Calculations on SrCaGaSn in Amm2 with r²SCAN yield a theoretical band gap including spin-orbit coupling of 0.00 eV.
With r²SCAN+rVV10, we obtain for Sn$_3$Sb in P4/mmm a theoretical band gap including spin-orbit coupling of 0.00 eV.
Calculations on Dy$_2$Ni$_2$Sn in P4/mbm with r²SCAN yield an Im ε$_{inter}$ at ħω = 0.5 eV of 54, an Im ε$_{inter}$ at ħω = 0.75 eV of 58, an Im ε$_{inter}$ at ħω = 1 eV of 29, an Im ε$_{inter}$ at ħω = 1.25 eV of 26, an Im ε$_{inter}$ at ħω = 1.5 eV of 28 and an Im ε$_{inter}$ at ħω = 2 eV of 19.
With r²SCAN, we obtain for KScS$_2$ in R$\bar{3}$m a dE_g/dP of -32.2 meV/GPa, a theoretical volume deformation potential of the band gap a$_V$ of 1.72 eV, a theoretical hydrostatic deformation potential of the lowest direct gap (dE/d ln V) of -0.45 eV and a bulk modulus B of 53.6 GPa.
With r²SCAN+U, we obtain for K$_3$SrPu$_2$O$_9$ in Cm an average QTAIM charge of K of 0.87 e, an average QTAIM charge of Sr of 1.63 e, an average QTAIM charge of Pu of 2.70 e and an average QTAIM charge of O of -1.07 e.
With r²SCAN, we obtain for BiRhSbO$_6$ in P$\bar{3}$1c an EFG V$_{zz}$ (Bi) of -12.2 ×10²¹ V/m², an EFG asymmetry parameter η at the Bi site of 0.00, an absolute value of the nuclear quadrupole coupling constant of bismuth of 124 MHz, a highest Bi NQR frequency of 20.7 MHz, an EFG V$_{zz}$ (Rh) of -4.71 ×10²¹ V/m² and an EFG asymmetry parameter η at the Rh site of 0.00.
With r²SCAN, we obtain for YbAsS in Pnma a theoretical bandgap of 0.0 eV.
With r²SCAN, we obtain for TaFeCoPt in Pmmm an orbital-resolved DOS at E$_F$ for Ta 5d (eV⁻¹ per Ta atom) of 0.21, an orbital-resolved DOS at E$_F$ for Fe 3d (eV⁻¹ per Fe atom) of 0.46, an orbital-resolved DOS at E$_F$ for Co 3d (eV⁻¹ per Co atom) of 0.27 and an orbital-resolved DOS at E$_F$ for Pt 5d (eV⁻¹ per Pt atom) of 0.084.
Calculations on MoNi5Pt6 in Cmmm with r²SCAN yield a total DOS at the Fermi energy calculated with SOC of 0.97 per eV per atom.
Calculations on Cu15Zn4Ge in P4/mmm with r²SCAN yield a width of the energy range where the principal components of Re ε differ in sign of 0.00 eV and an average interband ε₂ between 800 and 2500 nm of 21.
With HSE06, we obtain for C2H8AgN2O4Re in P-1, no. 2 a theoretical bandgap of 3.9 eV.
With r²SCAN+rVV10, we obtain for BaCaPBr in R3m a volume per atom of 32 Å3/atom.
Calculations on Pb$_3$VCl$_8$ in C222 with HSE06 yield a theoretical bandgap of 2.6 eV.
With r²SCAN+U shifted to the HSE06 gap, we obtain for Li$_3$Mn$_3$CrO$_8$ in C2/m a refractive index at 589 nm approximately along c* of 2.13, a n$_b$(589 nm) of 2.48 and a refractive index for 589 nm light polarised at an angle of 8° to the a-axis of 2.55.
With HSE06, we obtain for Al2Np2O5 in P4/mmm a theoretical bandgap of 1.7 eV.
Calculations on Mg$_2$Pd$_5$SnSi$_2$ in P4/mbm with r²SCAN yield an EFG V$_{zz}$ (Mg) of 1.00 ×10²¹ V/m², an EFG asymmetry parameter η at the Mg site of 0.93, an absolute value of the nuclear quadrupole coupling constant of magnesium of 4.83 MHz, a highest Mg NQR frequency of 1.29 MHz, an EFG V$_{zz}$ (Sn) of 2.46 ×10²¹ V/m² and an EFG asymmetry parameter η at the Sn site of 0.00.
With r²SCAN+U+rVV10, we obtain for chromium pentafluoride in P2$_1$2$_1$2$_1$ a T$_N$ of 7.7 K, a mean-field estimate of the ordering temperature of 12 K, a Curie–Weiss θ of 2.5 K, a magnon bandwidth of 9.2 meV, a maximum magnon velocity v$_{max}$ of 1.6 km/s and a slowest spin-wave velocity v$_{sw}$ of 0.97 km/s.
With r²SCAN+rVV10, we obtain for V$_2$CAs$_2$ in R$\bar{3}$m a formation energy per atom of -0.4 eV/atom.
With r²SCAN, we obtain for RbTb(SeO$_4$)$_2$ in P$\bar{3}$ a n(O 2p) per atom summed over filled states of 4.9 and an oxygen 2p band centre (filled states only, valence band top at zero) of -1.85 eV.
Calculations on Cs$_2$VTe$_2$S in C2/m with r²SCAN+rVV10 shifted to the HSE06 gap yield a n$_∞$ of 2.26, a clamped-ion dielectric permittivity ε(∞) of 5.09, a RI at 589 nm of 2.57, a zero-frequency electronic birefringence Δn(0) of 0.388, a 589 nm birefringence of 0.708 and an E$_{onset}$ (direct absorption, α = 1/μm) of 2.00 eV.
Calculations on Ba$_3$Cu$_2$Al$_2$F$_{16}$ in P2$_1$ with r²SCAN shifted to the HSE06 gap yield a refractive index for 589 nm light polarised at an angle of 21° to the a-axis of 1.47, a n$_b$(589 nm) of 1.48 and a 589 nm refractive index for polarization 28° off the c-axis of 1.48.
With r²SCAN, we obtain for Ac$_4$FeOS$_6$ in Cm a formation energy relative to the convex hull of 8 meV atom⁻¹, a cohesive energy of 5.66 eV/atom, a D$_{calc}$ of 6.49 g/cm3 and a ΔE$_f$ with SOC of -2.381 eV/atom.
Calculations on Au4GaBi2Sb in P2/m with r²SCAN yield a formation energy per atom of 0.0 eV/atom.
Calculations on Sc$_2$Fe$_9$Ga$_8$ in R$\bar{3}$m with r²SCAN yield a volume per atom of 14 Å3/atom.